Simulation summary

Within r2SCAN, a neutral P-on-Al antisite in NiAs-type AlP (space group P63/mmc) (72-atom cell) is found to have a density of states within about 0.4 eV of the Fermi level of 0.127 states/eV per atom.

the (0 0 1) monoclinic RuAsSe surface (space group No. 14) (5.7 Å film) was studied in HSE06 (remark: doubtful: it includes the strain energy of another functional's geometry), where its surface energy equals 0.9 J/m2.

Within PBEsol, triclinic ordered ZnAs₁.₇₅P₀.₂₅ (space group No. 1) is found to have a mean electron effective mass of 0.49 m_e.

A neutral S monovacancy (VS) (4-fold site) in triclinic In₃S₄ (space group No. 2) (35-atom cell) was studied in r2SCAN, where its density of states within about 0.4 eV of the Fermi level equals 0.148 states/eV per atom.